First-principles data

Cl:Si₀.₅Ge₀.₅(100)-(2×1) with both atoms of every dimer singly Cl-terminated, surface Cl atom (bonded to Si; 0.1 Å below the surface's top heavy atom; one of 4 alike); r²SCAN ΔSCF on r²SCAN+rVV10 geometries (remark: one random arrangement of the alloy); binding energy E_b of the chlorine 2p3/2 level with respect to the vacuum level on a scale anchored to one measured peak: 204.76 eV
InGaZnO₄ (amorphous, bare surface), surface Zn atom (bonded to 3 O, and to Cl of the adsorbate; 1.5 Å below the adsorbate-free surface's top heavy atom) beside intact adsorbed Cl2, surface coverage 0.86 nm⁻²; r²SCAN+rVV10 (remark: one small patch, and a learned potential made the glass; partly dissociated, with a bond stretched by over 18%; at best metastable, as a reacted form is lower); smallest bonded Zn–O distance: 1.90 Å; maximum bond distance r_max(Zn–O): 2.03 Å; Zn–Cl bond length to the adsorbate: 2.40 Å
bare (100) face of W, one impact of a neutral 15 eV He atom, incident along the normal, on a line that passes 1.18 Å from W at the top and 1.79 Å from W at the top, slab at 0 K, at the moment of the greatest force on the projectile; RPBE on r²SCAN geometries (remark: not checked against measurements; one trajectory, not a mean); E_pot relative to the resting slab plus the isolated projectile: 6.75 eV
amorphous-phase Ga₂O₃, H atom (of a hydroxyl; nearest O at 0.979 and 1.99 Å; its O has Ga at 1.96 Å (which has 4 O), Ga at 2.15 Å (6 O), Ga at 2.25 Å (5 O)) at interstitial H (charge +1; as a hydroxyl; nearest metals Ga at 2.5 Å, Ga at 2.7 Å, Ga at 2.8 Å, Ga at 2.8 Å and Ga at 2.8 Å); LAK on r²SCAN geometries (remark: such values missed their lab check, which had only other elements; a learned potential made the glass); ²H QCC (C_Q): 0.254 MHz; quadrupole asymmetry parameter η: 0.03
m-hafnium(IV) oxide, V(O)-V(Hf) complex, ground-state configuration in each charge state; HSE06 (remark: the supercell may bias an open shell's anisotropy; not checked against measurements); change in formation energy per unit tensile biaxial strain in the (001) plane for charge state -3 with the Fermi level at the valence band maximum: -161 meV/%; linear coefficient of E_f(ε) for uniaxial stress in the [100] direction, ε > 0 in tension, charge state -3, ε_F at the VBM: -155 meV/%
Hg substituting for Al at the Σ7 (321)[-111] symmetric tilt grain boundary in fcc Al, GB coverage of one Hg atom per 0.30 nm², uniaxial strain along the GB normal at 0 K with no lateral strain, 52-site bicrystal supercell, shortest dimension 4.9 Å, 14 Å between GBs, zero strain at the solute-free bicrystal length, positive in tension; RPBE (remark: a rearranged structure's, as it has already given way in part); normal stress σ_n (ε = 9%): 3.8 GPa; normal stress σ_n (ε = 12%): 4.1 GPa; normal stress σ_n (ε = 15%): 5.2 GPa; normal stress σ_n (ε = 18%): 5.2 GPa; normal stress σ_n (ε = 18.75%): 5.2 GPa; normal stress σ_n (ε = 19.5%): 4.1 GPa
amorphous indium gallium oxide with an atomic In:Ga ratio of 2:1, In atom (bonded to 6 O at 2.11 to 2.34 Å), quenched sample no. 1, free of defects; HSE06 on r²SCAN geometries (remark: such values missed their lab check, which had only other elements; a learned potential made the glass); C_Q (e²qQ/h) of ¹¹⁵In: -97 MHz
a-In–Ga–Zn–O with cation ratio In:Ga:Zn = 2:1:1, Ga atom (bonded to 4 O; to 5 O without the defect; 2.25 Å from the defect) at an O vacancy (charge 0; the missing O was bonded to 2 Ga and 1 Zn; nearest metals Zn at 1.5 Å, Ga at 1.6 Å, Ga at 2.3 Å, Ga at 2.5 Å and Ga at 3.4 Å); HSE06 on r²SCAN geometries (remark: such values missed their lab check; a learned potential made the glass); ⁷¹Ga C_Q: 24.3 MHz
amorphous SiCN:H dielectric whose H atomic fraction is 39% (represented by Si₃₆N₂₂C₂₈H₅₄), reaction Si-CH3 + HBr → Si-Br + CH4 of one molecule with one Si-CH3 bond, one representative site, still adsorbate-free, r(Si–C) = 1.86 Å, first shell of attacked Si: 2 N + 2 C, of leaving C: 3 H + 1 Si, at 110°, 111° and 112° from the C–Si bond; r²SCAN+rVV10 (remark: the glass is a bond-switching model); Bader effective charge of the Si being attacked: 2.96 e; net Bader charge on the departing C: -0.74 e
amorphous indium gallium zinc oxide (In:Ga:Zn = 10:1:1 in atomic ratio) with interstitial hydrogen, per-site values, averaged; HSE06 (relaxed in HSE06) (remark: a learned potential made the glass; not checked against measurements; in r2SCAN it would probably ionise first at some sites); lowest single-jump barrier, M–H → M′–H, charge -1: 0.85 eV
atomic Cu adsorbed on Al-terminated θ-CuAl2(001) precovered with 6.8 CH3 per nm², simulation cell of 1.46 nm² in the surface plane; rev-vdW-DF2 (remark: this method missed its lab check on clean surfaces; the surface itself rearranges; the layer rearranges into a higher form than its reference, and a lower one may exist; an adsorbed atom has sunk below the surface); formation energy, Cu(s) reference: -0.01 eV; weakening of adsorption relative to the clean surface (positive if weaker): -0.41 eV
aqueous cleavage of the Sn-O bond of Sn(OH)3-OIn(OH)2(H2O) (a cluster model of an oxide of In, Ga, Zn or Sn, such as IGZO or ITO) by OH⁻, 3 additional explicit water molecules, 1 M etchant, hydrolysis; ωB97M-V/SMD//B3LYP-D4 (remark: this method missed its lab check; includes the metal's uptake of water; the metal may hold too few waters; forms with a further bridge, which can be much lower, were left out); relative electronic energy of the pre-reactive complex (separated reactants set to zero): -218.2 kJ/mol; relative electronic energy of the Sn–O cleavage transition state (separated reactants as zero): -172.9 kJ/mol; electronic energy of the post-reactive complex measured from the reactants at infinite separation: -179.8 kJ/mol
gaseous W(NO), name: nitrosyltungsten; ωB97M-V//ωB97X-D3(BJ) (remark: a ground state's spin is unsure; spin-contaminated); contribution of oxygen 2p atomic orbitals to the molecular orbital that loses an electron on vertical ionization: 51 %; contribution of tungsten 5d atomic orbitals to the molecular orbital that loses an electron on vertical ionization: 26 %; contribution of nitrogen 2p atomic orbitals to the molecular orbital that loses an electron on vertical ionization: 21 %; rms radius of the hole orbital for vertical ionization: 1.5 Å
β-trisilicon tetranitride, Re(Si) defect, total magnetic moment 1 μB for q = -2 and 0 μB for q = -3; HSE06 (remark: one charge is never the lowest (negative U); such values missed their lab check); reorganisation energy λ for q = -2, starting at the q = -3 equilibrium geometry: 0.98 eV; S (q = -2, from the q = -3 geometry): 27; effective phonon energy ħΩ in charge state -2, along the -2/-3 configuration coordinate: 31 meV; reorganisation energy λ for q = -3, starting at the q = -2 equilibrium geometry: 0.83 eV; S (q = -3, from the q = -2 geometry): 23; effective phonon energy ħΩ in charge state -3, along the -2/-3 configuration coordinate: 30 meV
decomposition of surface-bound CH₂NH₂ to surface-bound CHNH₂ and hydrogen adatom on Ni(111); rev-vdW-DF2; breaking C-H bond distance at the TS: 1.71 Å; rigid-slab imaginary frequency at the first-order saddle point, given as a positive number: 821 cm-1; net adsorbate charge at the transition state from Bader analysis: -0.22 e; zero-point vibrational energy correction to the forward reaction barrier: -0.16 eV
OH-terminated α-cristobalite SiO₂(101) with 4.9 single Si-OH groups per nm², band of the Si-O stretch of OH bonded to Si (mixed with the motion of the slab's own bonds; the higher in wavenumber of 2 such; one mode per cell) at the reacting site after the step O-H* + SiMe2(NMe2)2 → O-SiMe(NMe2)2* + CH4, lateral cell size 1.6 nm²; PBEsol (remark: not checked against measurements; the product may have lower forms); IR band intensity per simulation cell (electric field along the surface normal): 27 km/mol